First-principles data

## trigonal C1 N1 Ti2 in #164, ordered P-3m1 structure with 33% unlike-atom pairs
GFN1-xTB (tight binding) results
V/N: 9.6 Å^3/atom

## monoclinic C1 Cr2 Sc2 Si2 in #12, at 8 GPa
DFT (r2SCAN) results
V/N: 13.6 Å^3/atom

## tetragonal Co2 Fe2 Mn1 Pt1 in #99
MACE-MPA-0 (machine-learned potential) results
V/N: 12.6 Å^3/atom

## tetragonal Pt2 Ti1 in #141
MACE-MPA-0 (machine-learned potential) results
V/N: 15.5 Å^3/atom